First-principles data

Ag₃Pt₂Pd₃ (No. 71)
functional: r²SCAN
hyperbolic bandwidth: 0.00 eV
average interband contribution to Im(ε) in the 800–2500 nm range: 43

YSbTe (No. 139)
functional: r2SCAN+rVV10
electronic density of states at the Fermi level N(E_F): 0.13 per eV per atom

NiB₂F₈ (No. 15)
functional: r2SCAN+U+rVV10
ΔE to next VB (same spin): 0.00 eV
energy spacing ΔE between the α- and β-spin valence-band tops: 0.11 eV

GaPdY (No. 187)
functional: r²SCAN
formation energy from the elements: -0.90 eV/atom

NpUSr₂O₆ (No. 14)
functional: r2SCAN+U shifted to the HSE06 gap
refractive index at 589 nm at 24° to the c axis: 2.15
index of refraction along b at a wavelength of 589 nm: 2.16
n(589 nm) at 11° from the a axis: 2.18

VNpCa₂O₆ (No. 14)
functional: r²SCAN
electron DOS mass m_de: 1.7 mₑ
effective density of states for electrons at T = 300 K: 5.4e+19 per cm³
energy separation to the next conduction band of the same spin: 0.19 eV
energy of the opposite-spin conduction band minimum above the CBM: 0.69 eV
hole mass: 2.9 mₑ
m_dh*: 4.6 mₑ

Al₂AgCu₂Ca (No. 65)
functional: r²SCAN
atomic volume: 17.2 A^3/atom

Y5ScCu6 (Immm)
functional: r²SCAN
unscreened Drude plasma energy: 4.44 eV
minimum Drude plasma frequency over polarization directions: 4.37 eV
lowest-energy plasmon: 12.13 eV
plasmonic FOM (−Re ε/Im ε) at 633 nm: 0.44
percentage of solar radiation absorbed by an opaque slab: 39 %
luminous transmittance T_lum for a 10 nm thin film: 49 %